| Crystal | Symmetry | Case | Functional | Remark | Result |
|---|---|---|---|---|---|
| (112̄0) rhombohedral ordered CdS₀.₅Se₀.₅ surface | #166 | 5.9 Å film | DFT (PBEsol) | - | average DOS within approximately ±0.2 eV of the Fermi level 0.383 states/eV per atom |
| (001) orthorhombic Ni₃Fe₂ surface | #71 | 6.3 Å film | DFT (PBE) | - | average DOS within approximately ±0.2 eV of the Fermi level 1.121 states/eV per atom; spin polarization near E_F -73.35 %; largest atomic spin magnetic moment 2.725 μB |
| (110) tetragonal PdCoGeSi surface | #99 | 9.3 Å film | DFT-LDA | - | average DOS within approximately ±0.2 eV of the Fermi level 0.654 states/eV per atom |
| vulcanite (copper monotelluride) | - | - | PBE+D3(BJ) | - | average DOS within approximately ±0.2 eV of the Fermi level 0.369 states/eV per atom; average electron speed at the Fermi level 6.774 10⁵ m/s |
| tetragonal CuSnO₂ | #99 | - | PBE+D3(BJ) | - | average DOS within approximately ±0.2 eV of the Fermi level 0.435 states/eV per atom; average electron speed at the Fermi level 3.300 10⁵ m/s |
| (010) orthorhombic GaNiPdAs surface | #31 | 11.3 Å film | DFT (r2SCAN) | - | average DOS within approximately ±0.2 eV of the Fermi level 0.460 states/eV per atom |
| MoSi2-type CuHf₂ | #139 | - | DFT (PBEsol) | - | average DOS within approximately ±0.2 eV of the Fermi level 0.485 states/eV per atom; average electron speed at the Fermi level 4.334 10⁵ m/s |
| monoclinic MoNbS₄ | #8 | 2D slab, 3 layers | PBE+D3(BJ) | - | average DOS within approximately ±0.2 eV of the Fermi level 0.490 states/eV per atom |
| (001) monoclinic CuAl₂ surface | #10 | 19.6 Å film | DFT (PBE) | - | average DOS within approximately ±0.2 eV of the Fermi level 0.336 states/eV per atom |
| (010) orthorhombic ordered NiGe₀.₅Si₀.₅ surface | #26 | 5.7 Å film | DFT-LDA | - | average DOS within approximately ±0.2 eV of the Fermi level 0.640 states/eV per atom |
| trigonal NiPdCo | #156 | - | DFT (PBEsol) | - | average DOS within approximately ±0.2 eV of the Fermi level 1.197 states/eV per atom; average electron speed at the Fermi level 3.066 10⁵ m/s; spin polarization near E_F -71.36 %; modulus of rigidity (Hill average) 95.62 GPa; aggregate Young's modulus Y (VRH) 250.1 GPa; elastic constant C11 372.3 GPa |
| Ta2SiS2 | R-3m | sheet, 2 layers | DFT (PBE) | - | average DOS within approximately ±0.2 eV of the Fermi level 0.337 states/eV per atom |
| TiSi2 | - | (001) film, about 7 Å thick | DFT (PBE) | - | average DOS within approximately ±0.2 eV of the Fermi level 0.459 states/eV per atom |
| monoclinic Hf₃SSe₃Te₂ | #8 | 2D slab, 1 layer | DFT-LDA | - | average DOS within approximately ±0.2 eV of the Fermi level 0.163 states/eV per atom |
| orthorhombic PdSe2 | Pbca | (100) surface, 9.5 Å film | DFT (r2SCAN) | - | average DOS within approximately ±0.2 eV of the Fermi level 0.394 states/eV per atom |
| WP2 | C2/m | (100) surface, 3.7 Å film | DFT (PBE) | - | average DOS within approximately ±0.2 eV of the Fermi level 0.582 states/eV per atom |
| Ba2TiNbS6 | P-3m1 | - | DFT (PBE) | - | average DOS within approximately ±0.2 eV of the Fermi level 0.110 states/eV per atom |
| orthorhombic Sn₂AuSb₂ | #41 | - | DFT (PBE) | doubtful | average DOS within approximately ±0.2 eV of the Fermi level 0.475 states/eV per atom |
| PdNiGe2 | Pmc21 | - | DFT (r2SCAN) | - | average DOS within approximately ±0.2 eV of the Fermi level 0.273 states/eV per atom |
| (010) monoclinic copper indium telluride surface | #12 | 8.3 Å film | DFT (PBE) | - | average DOS within approximately ±0.2 eV of the Fermi level 0.527 states/eV per atom |
| (101̄0) trigonal Ta₂HfO₆ surface | #164 | 9.4 Å film | RPBE | - | average DOS within approximately ±0.2 eV of the Fermi level 0.402 states/eV per atom |
| (100) CrB-type calcium monosilicide surface | #63 | 4.5 Å film | DFT (r2SCAN) | - | average DOS within approximately ±0.2 eV of the Fermi level 1.021 states/eV per atom |
| hcp Sc | P63/mmc | (10-10) surface, 8.6 Å film | DFT (PBE) | - | average DOS within approximately ±0.2 eV of the Fermi level 2.005 states/eV per atom |
| (112̄0) trigonal GeSiCSn surface | #156 | 5.6 Å film | DFT (r2SCAN) | - | average DOS within approximately ±0.2 eV of the Fermi level 0.230 states/eV per atom |